Calculations on F substituting for O in TiO (Pm-3m) (1 in 12) with PBE yield an average bond length at the dopant site (4 nearest neighbors) of 2.232 Å and a relative change in volume per atom of 1.726 %.
With PBEsol, we obtain for Sb substituting for Cd in CdZnS2 (Cmc21) (under -2% of biaxial strain in the (10-10) plane (on the ordered crystal's own axes), 25% Sb) an average bond length at the dopant site (4 nearest neighbors) of 2.746 Å and a relative change in volume per atom of 0.492 %.
With PBEsol, we obtain for an Al-for-Ga substitution in GaBAs2 (R3m) (1 in 7) (remark: doubtful) an average bond length at the dopant site (4 nearest neighbors) of 2.374 Å.
With r2SCAN, we obtain for a Hg-for-Au substitution in AuPS4 (I-4) (1 in 4) an average bond length at the dopant site (4 nearest neighbors) of 2.565 Å and a relative change in volume per atom of 3.004 %.
Calculations on a Pb-for-Ga substitution in GaBSb2 (P3m1) (25% Pb) with PBEsol yield an average bond length at the dopant site (4 nearest neighbors) of 3.000 Å and a relative change in volume per atom of -0.539 %.
Calculations on Co substituting for Si (site 2 of 3) in Ge2Si3 (C2/m) (16.7% Co) with r2SCAN yield an average bond length at the dopant site (4 nearest neighbors) of 2.355 Å and a relative change in volume per atom of -12.18 %.
Calculations on a Sb-for-Cd substitution (site 4 of 5) in Cd5ZnTe6 (P3m1) (20% Sb) with LDA yield an average bond length at the dopant site (4 nearest neighbors) of 3.059 Å and a relative change in volume per atom of -0.375 %.
Calculations on Al substituting for Si in α-quartz SiO2 (P3121) (1 in 9) with PBE yield an average bond length at the dopant site (4 nearest neighbors) of 1.745 Å.
Calculations on a Te-for-Sb substitution in chalcopyrite zinc tin antimonide (1 in 16) with r2SCAN yield an average bond length at the dopant site (4 nearest neighbors) of 2.845 Å and a relative change in volume per atom of 1.299 %.
With PBE, we obtain for Ga substituting for Si (site 7 of 13) in Ge3Si13 (Pm) (7.69% Ga) (remark: doubtful) an average bond length at the dopant site (4 nearest neighbors) of 2.444 Å.
Calculations on Ti substituting for Zr in ZrO2 (P42/nmc) (1 in 8) with PBEsol yield an average bond length at the dopant site (4 nearest neighbors) of 1.876 Å and a relative change in volume per atom of -1.744 %.
Calculations on a Si-for-Al substitution in ordered Ga0.75Al0.25As (Amm2) (1 in 4) with PBE yield an average bond length at the dopant site (4 nearest neighbors) of 2.439 Å and a relative change in volume per atom of 0.561 %.
Calculations on a S-for-C substitution in Si3C (R-3m) (1 in 8) with r2SCAN (remark: doubtful: the cell, or its vacuum, may be too small for this result) yield an average bond length at the dopant site (4 nearest neighbors) of 2.525 Å.
With PBE, we obtain for S substituting for P in Al2NP (R3m) (12.5% S) (remark: doubtful: the k-mesh, or the interpolation on it, may be too coarse) an average bond length at the dopant site (4 nearest neighbors) of 2.347 Å.
With r2SCAN, we obtain for a Sb-for-Si substitution (site 4 of 4) in ordered Ta0.75Nb0.25SiC2 (P3m1) (25% Sb) an average bond length at the dopant site (4 nearest neighbors) of 2.463 Å and a relative change in volume per atom of 11.19 %.
With r2SCAN, we obtain for an In-for-Zn substitution (site 3 of 3) in Zn6Te5Se (P31m) (5.56% In) (remark: doubtful: the cell may not be fully relaxed) an average bond length at the dopant site (4 nearest neighbors) of 2.835 Å.